DFT results

* clean Al(111) surface, Zn atom (in C2H5Zn; bonded to C, and to 3 Al of the surface) of reacted ZnEt2 (split into C2H5Zn (on Al) and C2H5 (on Al)), coverage 0.91 per nm²: r2SCAN+rVV10 (remark: other products may be lower) bond distance R(Zn–C) 1.96 Å, min. Zn-Al bond length (to surface) 2.60 Å, maximum Zn–Al bond distance to the substrate 2.65 Å, height z (z = 0 at the top heavy atom of the adsorbate-free surface) 2.1 Å
* stack of amorphous HfO2 on monolayer WS2, interface 1: HISS (remark: one small model of the interface; the same calculation in HSE06 missed its lab check) valence band offset (VBM of monolayer WS2 less that of amorphous HfO2) 1.71 eV, conduction band offset (CBM of amorphous HfO2 less that of monolayer WS2) 2.49 eV